Compound & Symmetry & Case & Method & Remark & Result \\
\hline
V_O with added F near the a-HfO2/a-SiO2 interface & - & 5.5 Å into the a-SiO2 from interface 1 & TASK & one site in one model; the same calculation in HSE06 missed its lab check & (+1/-1) charge transition level above the a-HfO2 VBM 3.68 eV \\
alpha-GeSe & Pnma & Sr on Ge's site & DD-RSH-CAM & - & shortest Sr–Se separation, defect charge 0 3.00 angstrom; distance of the Sr atom from the lattice site, charge 0 0.53 angstrom \\
CuAu-type GaInAs2 & - & substitutional Ag impurity at the Ga site (Ag_Ga), net spin moment: 0 μB for charge 0, 1 μB for charge -1 & r²SCAN & the spin is unsure; from an extrapolated curve; such barriers missed their lab check, and real ones can be far lower & classical hole-capture energy barrier from the crossing of the configuration-coordinate curves, initial charge -1 0.02 eV \\
β-Ga2O3 & C2/m & Mg on Ga's site next to a vacancy of Ga, on the Ga site with 4 O neighbours at a mean 1.84 Å and the Ga site with 6 O neighbours at a mean 2.00 Å, net spin 1 μB at charge +1 and 2 μB at charge 0, in a metastable form at charge +1 and 0 & DD-r2SCAN & the same atoms are lower as another defect; may be a broken-symmetry spin state; one charge is never the lowest (negative U); the pair isn't bound at some charges; the host also self-traps holes; from an extrapolated curve; such barriers missed their lab check, and real ones can be far lower & classical hole-capture energy barrier from the crossing of the configuration-coordinate curves, initial charge 0 0.08 eV \\
alpha-Al2O3 & R-3c & C on Al's site next to F on O's site, charge +3, C1 symmetry, local vibrational mode: the 3rd highest of 3, mostly of atoms other than the defect's C and F & HSE06 at r2SCAN's lattice & its lab check passed, but had no case like this & ω_harm 1074 cm^-1 \\
amorphous In-Zn-O with In:Zn = 1:1 & - & H atom (neighbours Zn at 1.66 Å (which has 3 O), Zn at 1.81 Å (3 O); nearest O at 2.36 and 2.55 Å) at an O vacancy with one H 2.2 Å away (charge -1; as H on metal; the missing O was bonded to 2 In and 1 Zn; the metals nearest to the vacant site are Zn at 1.7 Å, In at 1.7 Å, In at 1.9 Å, Zn at 3.1 Å and Zn at 3.5 Å) & LAK on r2SCAN geometries & such values missed their lab check, which had only other elements; a learned potential made the glass; it may ionize in a larger cell; metals trap two of the electrons, and in HSE06 such forms are almost never as stable as charge +1 & ²H QCC (C_Q) 0.070 MHz; electric field gradient asymmetry parameter 0.12 \\
Si(100)-(2×1) passivated with one I per dimer atom (two per dimer) & - & etch step (*Si)2(*SiI)SiI + Br(g) → (*Si)2SiIBr + *SiI• (Br• breaking the Si-Si dimer bond), 1.18 nm² surface cell & rev-vdW-DF2//r2SCAN+rVV10 & not checked against measurements; includes the strain of a crowded layer; without the halogen atom's spin-orbit coupling & energy of adsorption before the reaction step (negative if bound) -0.85 eV \\
HfO2/SiO2 gate stack on Si0.75Ge0.25(001) biaxially strained to Si & - & Ge atom (bonded to 2 Si at 2.33 to 2.38 Å, 1 Al at 2.38 Å and 1 Ge at 2.42 Å; bonded to the added Al; 1.8 Å into the Si0.75Ge0.25 from the Si0.75Ge0.25/SiO2 interface at the channel's lower face) at a Si dangling bond (backed by two Ge and one O) with Al in place of the Si (charge 0; 0.7 Å into the Si0.75Ge0.25 from the Si0.75Ge0.25/SiO2 interface at the channel's lower face) in a stack & HSE06 ΔSCF & atoms' shifts narrowly missed their lab check; one small model of the interface; the alloy is an ordered stand-in & Ge 2p XPS peak shift towards higher binding energy from the mean peak position inside defect-free Si0.75Ge0.25 -0.27 eV \\
bare hexagonal La2O3(0001) & - & etch step SF4(g) → F (on 3 La) + SF3 (on 2 La and 1 O), with the surface's La-O formed (SF4 breaking its S-F bond), 1.20 nm² surface cell & RPBE//r2SCAN+rVV10 & not checked against measurements; the adsorbed state is a chemically bound adduct; the path starts from an adduct & energy change on adsorption of the intact reactant (negative if bound) -0.41 eV \\
amorphous In-Zn-O with In:Zn = 1:5 & - & Zn atom (bonded to 4 O; 2.64 Å from the defect) at an O vacancy (charge +2; the missing O was bonded to 2 In and 2 Zn; nearest metals In at 2.4 Å, In at 2.5 Å, Zn at 2.6 Å, Zn at 2.6 Å and Zn at 3.4 Å) & HSE06 on r2SCAN geometries & such values missed their lab check; a learned potential made the glass; the sign means little, as η is near 1 & electric quadrupole interaction constant C_Q(⁶⁷Zn) 26.2 MHz \\
gaseous Cu(OH)(iPr-amd)⁻ & - & singlet, rearranged, anion of: (N,N'-diisopropylacetamidinato)(hydroxo)copper & ωB97X-D3(BJ) & - & ZPVE 6.979 eV \\
gas-phase ligand-exchange reaction GeH2Cl2 + AlH3 → GeH3Cl + AlH2Cl & - & - & r2SCAN-D4//ωB97X-D3(BJ) & not checked against measurements & enthalpy of reaction at 298 K -96.3 kJ mol⁻¹ \\